Computed values

Within LAK on r2SCAN geometries, an In atom (bonded to 6 O; to 5 O without the defect; 3.61 Å from the defect) at interstitial H (charge -1; as H on metal; nearest metals Ga at 1.6 Å, In at 2.4 Å, In at 3.1 Å, In at 3.3 Å and Ga at 3.6 Å) in amorphous In-Ga oxide (In:Ga = 3:1) (remark: such values missed their lab check, which had only other elements; a learned potential made the glass; usually not the lowest form at this charge; includes a lasting rearrangement of the glass) is found to have a ¹¹⁵In NMR quadrupolar coupling parameter C_Q of 213 MHz. The reaction O-AlMe2* + O3 → O-AlMe(OOOMe)* (oxidant's insertion; following O-H* + AlMe3 → O-AlMe2* + CH4; the grafted Al is bonded to one O and one OH of the surface) on α-cristobalite SiO2(101) surface with a single-silanol density of 4.9 nm⁻² (slab model with a 1.63 nm² lateral cell) was studied in RPBE//r2SCAN+rVV10 (remark: not checked against measurements; a barrierless path may exist; a lower path may exist; one determinant describes ozone poorly), where its ETS relative to separated reactants equals -0.33 eV and its reverse barrier equals 2.10 eV. the reactant-side complex (gas-phase protolysis, Rh(NH2)2Cl + NH3 → Rh(NH2)3 + HCl) (calculated as a singlet) was studied in ωB97X-D3(BJ), where its interatomic distance R(Rh-Cl) for the bond cleaved during the reaction equals 2.33 Å, its Mayer bond order for the rhodium–chlorine bond that undergoes cleavage in the reaction equals 0.74, its interatomic distance R(H-N) for the bond cleaved during the reaction equals 1.02 Å, its Mayer bond order for the hydrogen–nitrogen bond that undergoes cleavage in the reaction equals 0.96, its r(Rh–N) for the bond made in the reaction equals 2.14 Å and its Rh-N MBO (bond formed on reaction) equals 0.43. Within PBEsol on r2SCAN geometries, the recoil ejection of Cl from the surface of p(2×2)-reconstructed Ge(100) slab (initially adsorbate-free, tilted dimers) with HCl added at an areal density of 3.1 nm⁻² (topmost Cl, bonded to 1 surface Ge atom, initial velocity along the outward normal, 1.28 nm² supercell, T = 0 K) (remark: the same calculation in r2SCAN missed its lab check on differences between elements' cohesive energies) is found to have a ΔE for removal of neutral Cl to infinity (all atoms frozen) of 3.88 eV. Within PBEsol ΔSCF on r2SCAN+rVV10 geometries, a Cl atom (bonded to Hf, and to Ti of the surface; one of 3 alike) of intact adsorbed HfCl4 on hydroxylated anatase TiO2(001), with 4.7 terminal OH per nm² (coverage 0.78 per nm²) (remark: its lab check passed, but had no case like this; the real surface's full reconstruction is left out) is found to have a Cl 2p3/2 binding energy (referenced to the vacuum level of the adsorbate-free surface, calibrated to one measured line) of 204.21 eV. The reaction Zn(CH3)2(g) → ZnCH3* + CH3* (dissociative adsorption; ZnCH3 goes to the As atom and CH3 to the In atom) at a threefold atom at the trench's edge and the dimer atom that it bears (bare In and bare As) on clean InAs(001)-β2(2×4) (2.96 nm² cell) was studied in HSE06-D3(BJ)//r2SCAN+rVV10 (remark: r2SCAN+rVV10 missed its lab check on barriers), where its Ea from the adsorbed state equals 0.45 eV, its ETS relative to separated reactants equals -0.51 eV, its reverse barrier equals 0.66 eV and its overall barrier height, largest energy difference between any state and a later, higher one equals 0.45 eV. Within TASK, a near-interface V_S–H defect in an a-Al2O3/ML MoS2 stack (d = 1.5 Å from interface 1 into ML MoS2) (remark: one site in one model; the passivant doesn't stay bonded at the defect; its depth differs with its charge; the same calculation in HSE06 missed its lab check) is found to have a trap level Et(+1/0) measured from EV of the MoS2 monolayer of 0.76 eV. A metal with a share of the trapped electrons at interstitial H (charge -1; with two electrons trapped on metals) in InGaZnO4 in a low-density amorphous state at 4.75 g/cm³ was studied in HSE06 ΔSCF on r2SCAN geometries (remark: not checked against measurements; a learned potential made the glass; without the cell's charged background, about 0.2 eV higher per unit of positive charge; some sites may ionize in a larger cell; some sites aren't minima in HSE06; most sites include a lasting rearrangement of the glass; most sites are probably less stable than at charge +1), where its average Ga 2p binding energy shift for 6 sites occupied by Ga, with respect to the Ga average in the defect-free film equals -0.84 eV, its Ga 2p binding energy minus its mean value in the defect-free film (minimum over 6 Ga sites) equals -1.18 eV and its maximum ΔEB(Ga 2p) over 6 Ga-occupied sites, referenced to the mean for Ga in the defect-free film equals -0.59 eV. S in place of one Mo atom in the top plane of the Mo(111) surface was studied in r2SCAN+rVV10 on rescaled rev-vdW-DF2 geometries (remark: the same calculation in rev-vdW-DF2 missed its lab check on pure metals), where its substitutional formation energy E_f (μ_S from gaseous H2S minus H2, μ_Mo from bulk solid Mo) equals -2.30 eV and its seg. energy (ref. like site at depth 5.2 Å, negative favors this site) equals -3.98 eV. Within HSE06 hybrid DFT, a Si dangling bond (backed by two O and one Si) near the interface of SiO2 on Si(111) (1.4 Å into the amorphous SiO2 from interface 1, total charge 0, reaction: Si• + HCl → Si-Cl + H) (remark: one path at one site in one model; the released atom ends up bonded, not free; an end point may not be fully relaxed; the path dips below its start; not checked against measurements) is found to have an initial-state energy, EIS, with the lone neutral dangling bond and HCl in the gas phase as the energy zero of 0.57 eV. One impact of a neutral 50 eV Ar atom on H-terminated Si(100)-(2×1) (one H per dimer atom) (normal incidence, b(H) = 0.35 Å and b(Si) = 0.28 Å, with H 1.4 Å above the top and Si at it, Ts = 0 K) was studied in RPBE on r2SCAN geometries (remark: not checked against measurements; not converged with the k-mesh; one trajectory, not a mean), where its E_final − E_initial (relaxed slab + outgoing species at rest vs. untouched slab + free projectile) equals 8.69 eV. The recoil ejection of Hf from the surface of hydroxylated monoclinic HfO2(001), with 7.6 bridging OH per nm², then modified (OH replaced by F: 5.7 per nm²) (kick along the outward normal to the Hf atom, which has 4 Hf-O and 2 Hf-F bonds to the surface and lies 1.16 Å below the highest atom, 1.06 nm² cell at 0 K, one trajectory after a recoil of 21.52 eV, the departing fragment being the kicked atoms with any ligands that hung on them, less any that have broken away) was studied in r2SCAN molecular dynamics (remark: may be off, as the trajectory didn't conserve energy well), where its restoring force on the departing fragment at 11.8 fs equals 6.92 eV/Å, its restoring force on the departing fragment at 22.3 fs equals 5.93 eV/Å, its restoring force on the departing fragment at 35.8 fs equals 5.68 eV/Å, its restoring force on the departing fragment at 49.3 fs equals 4.55 eV/Å, its restoring force on the departing fragment at 65.8 fs equals 7.17 eV/Å and its restoring force on the departing fragment at 85.3 fs equals 4.63 eV/Å. Within r2SCAN+rVV10//rev-vdW-DF2, the reaction Ru(Me-amd)2(CO)2* → Ru(Me-amd)2(CO)* + CO* on Ru(0001) precovered with 10.1 H per nm² (1.59 nm² cell, Me-amd: N,N'-dimethylacetamidinate) (remark: the same calculation in rev-vdW-DF2 missed its lab check on clean surfaces' barriers; the search may have missed a lower arrangement of the layer) is found to have an Ea from the adsorbed reactant of 0.45 eV and a transition-state energy relative to the gas-phase reactant of -3.94 eV. The band of the symmetric P-H stretch of PH2 bonded to Si (one mode per cell) at the reacting site after the step PH3(g) → PH2* + H* (at the two atoms of one dimer (bare Si and bare Si)) on clean (001) surface of Si0.75Ge0.25, 2×1-reconstructed (computational cell 2.4 nm² in area) was studied in rev-vdW-DF2 (remark: not checked against measurements; the product may have lower forms), where its IR band intensity per simulation cell (electric field along the surface normal) equals 0.3 km/mol. NbN (Fm-3m) (under uniaxial tension along [211], all other stress components relaxed) was studied in r2SCAN meta-GGA (remark: in r2SCAN the structure is unstable, or nearly so, even before it's strained), where its stored elastic energy at 1% elongation equals 0.7 meV/atom, its stored elastic energy at 2.5% elongation equals 4.6 meV/atom, its stored elastic energy at 5% elongation equals 18.8 meV/atom, its stored elastic energy at 7.5% elongation equals 40.8 meV/atom, its stored elastic energy at 10% elongation equals 67.9 meV/atom and its stored elastic energy at 12.5% elongation equals 97.3 meV/atom. gaseous InMe(dmae) (name: (2-dimethylaminoethoxo)(methyl)indium) was studied in G0W0@ωB97X-D3(BJ)//ωB97X-D3(BJ) (remark: not checked against measurements), where its binding energy of occupied level 25, counted from the highest, with levels of like energy grouped equals 23.5 eV, its binding energy of occupied level 26, counted from the highest, with levels of like energy grouped equals 23.8 eV, its binding energy of occupied level 27, counted from the highest, with levels of like energy grouped equals 23.9 eV, its binding energy of occupied level 28, counted from the highest, with levels of like energy grouped equals 28.8 eV and its binding energy of occupied level 29, counted from the highest, with levels of like energy grouped equals 29.6 eV.